Computed values

GaPbPt6 [No. 123], +1.5% biaxial strain parallel to (100) | r²SCAN | volume: 16.3 Å³/atom
Ga8Se5S3 [Cm], -1.2% biaxial strain in the (100) plane | SevenNet-l3i5+D3(BJ) (machine-learned potential) | volume: 23.0 Å³/atom